Computed values

DFT (PBE) run on rhombohedral Si3C (#160), uniaxially strained by -3% along [1-100] finished: DOS within ~0.2 eV of EF = 0.211 states/eV per atom, mean carrier speed at the Fermi energy = 7.484 10⁵ m/s, E(ε) − E(0) = 4.073 meV atom⁻¹, σ (uniaxial, tension positive) = -2.374 GPa